Calculated properties

Calculations on a Ga atom (with a share of the trapped electrons; neighbours O at 1.90, 1.97 and 1.97 Å; nearest metal In at 3.06 Å; 1.5 Å from the defect) at an O vacancy (charge 0; the missing O was bonded to 2 In and 1 Ga; nearest metals Ga at 1.5 Å, In at 1.9 Å, In at 2.4 Å, In at 3.2 Å and Ga at 3.3 Å) in amorphous In-Ga-O with In:Ga = 2:1 with DFT (r2SCAN) (remark: a learned potential made the glass) yield a change in atomic-sphere s occupancy Δn_s (same atom, with the defect minus without) of 0.10.